* SiH₂OC(CH₃)(CHC(CH₃)(O)) adsorbate on the Si-terminated (111) surface of CoSi₂: rev-vdW-DF2 (remark: this method missed its lab check) formation energy (gas-phase reference states: CH₄, H₂O, SiH₄, H₂) 3.22 eV
* MoH2Cp adsorbed on Si-terminated Mo3Si(110): rev-vdW-DF2 (remark: this method missed its lab check) formation energy referenced to solid Mo and gas-phase CH₄ and H₂ 3.98 eV
* atomic N adsorbed on Rh(111) precovered with 6.0 N per nm², 1.01 nm² cell: r2SCAN+rVV10//rev-vdW-DF2 (remark: the same calculation in rev-vdW-DF2 missed its lab check on clean surfaces; the layer rearranges into a lower form than its reference; the slab's lower magnetic state isn't used) formation energy referenced to gas-phase NH₃ and H₂ 1.20 eV, adsorption energy difference from the bare surface (positive if weaker) 0.85 eV
* Mo((CH3)3CN) adsorbed on Mo(110) precovered with 10.7 O per nm², 1.12 nm² cell: optB88-vdW//rev-vdW-DF2 (remark: the same calculation in rev-vdW-DF2 missed its lab check on clean surfaces; the layer rearranges into a higher form than its reference, and a lower one may exist; the layer has a lower arrangement that the search missed) formation energy w.r.t. Mo(s) + CH₄(g) + NH₃(g) + H₂(g) 2.86 eV